Computed values

At the rev-vdW-DF2 level, the band of the torsion of OH bonded to Si (one mode per cell) at the reacting site before the step O-H* + SiH3(NiPr2) → O-SiH3* + HNiPr2 on a-SiO2 (4.1 OH/nm²) (cell area 1.5 nm²) (remark: not checked against measurements; one small patch, and a learned potential made the glass; less sure, as it couples to atoms that were held) shows an IR intensity per cell with the field normal to the surface of 8.9 km/mol.
According to rev-vdW-DF2, the band of the Si-B stretch of BH2 bonded to two Si (mixed with the motion of the slab's own bonds; the lower in wavenumber of 2 such; one mode per cell) at the reacting site after the step BH3(g) + H* → BH2* + H2(g) (at a surface Si atom) on H-passivated Si(001)-2×1 (cell area 2.4 nm²) (remark: not checked against measurements; the product may have lower forms) has an IR intensity per cell with the field normal to the surface of 0.7 km/mol.